{"formula": "alpha-cristobalite SiO2 (101) surface carrying 4.9 × 10¹⁴ single silanols/cm²", "case": "band of the Si-O stretch of O bonded to Hf and Si (mixed with the Hf-O stretch of O bonded to Hf and Si; one mode per cell) at the reacting site after the step O-HfCl3* + MeOH → O-HfCl2(OMe)* + HCl (earlier: HfCl4 binds at O-H and loses Cl as HCl), 1.6 nm² supercell", "xc": "rev-vdW-DF2", "remark": "the product may have lower forms", "average length of the stretching bonds [Å]": 1.623}